r2SCAN predicts that AuSe (space group C2/c) has an E_form of -0.10 eV per atom. In the lab, AuSe (β, C2/m) shows a formation enthalpy of -3.9 kJ/mol (298 K). r²SCAN+rVV10 gives CdLaSe₃Tl (space group Cmcm) an average Bader charge of Tl of 0.61 e, an average Bader charge of La of 1.84 e, an average Bader charge of Cd of 0.63 e and an average Bader charge of Se of -1.03 e. r²SCAN+SOC gives Na₂O₄RbV (space group I4̄2m) a spin-orbit-induced spin splitting in the valence band of 0.00 meV and a CB spin splitting of 0.00 meV. r2SCAN gives N₃TaZr (space group Pnma) a conduction-band effective mass of 0.95 mₑ. r2SCAN predicts that Au₃KSi₂ (space group C2/m) has an average Bader charge of K of 0.81 e, an average Bader charge of Au of -0.82 e and an average Bader charge of Si of 0.83 e. r²SCAN+rVV10 predicts that anti-K2NiF4-type Bi₂Ca₄O has a 6s-projected electron count per Bi site in the occupied bands of 1.8, a centroid of the occupied Bi 6s PDOS (E_VBM = 0) of -10.14 eV, a 6p-projected electron count per Bi site in the occupied bands of 5.0, a centroid of the occupied Bi 6p PDOS (E_VBM = 0) of -1.55 eV, a 2p-projected electron count per O site in the occupied bands of 5.4 and a centroid of the occupied O 2p PDOS (E_VBM = 0) of -3.99 eV. r2SCAN gives MgMnS₄Sn (space group Imma) a Mn spin moment magnitude (with SOC) of 4.33 Bohr magnetons. r2SCAN predicts that La₄Mg₅Sr (space group P4/mmm) has a magnetic moment of 0.02 μB per atom. r²SCAN+SOC gives MgAl2O4 (space group Cm) a spin-orbit-induced spin splitting in the valence band of 13 meV and a CB spin splitting of 0.00 meV. r2SCAN gives CuSe₄Ta₄Te₄ (space group F4̄3m) an electric field gradient (EFG) V_zz at copper nuclei of 0.00 ×10²¹ V/m², an electric field gradient (EFG) V_zz at tantalum nuclei of 1.26 ×10²¹ V/m², an electric field gradient asymmetry η at the tantalum nucleus of 0.00, a magnitude of the Ta quadrupole coupling constant of 96.5 MHz, a highest nuclear quadrupole resonance frequency of tantalum of 20.7 MHz and an electric field gradient (EFG) V_zz at tellurium nuclei of 8.36 ×10²¹ V/m². r2SCAN predicts that Cu₄NiPd₇ (space group P1̄) has a density of states at the Fermi energy of 0.57 per eV per atom. r2SCAN gives AgAu₂Gd₂Mg₃Y (space group Amm2) a volume of 23.2 Å³/atom. r²SCAN+U predicts that Cl₆HgPuTl₂ (space group R3) has a calculated band-gap energy of 1.04 eV. r2SCAN predicts that Ca₃Rh₂Sn₇ (space group Cmmm) has a real permittivity ε′ at 633 nm of -3.5 and an ε″(633 nm) of 13. r2SCAN gives VFe5Al2 (space group I4/mmm) a V 3d partial density of states at the Fermi level per eV per V atom of 0.84, a Fe 3d partial density of states at the Fermi level per eV per Fe atom of 0.60 and an Al 3p partial density of states at the Fermi level per eV per Al atom of 0.20. r2SCAN predicts that Pt₄Rh₄W (space group P1) has a volume of 14.6 Å³/atom.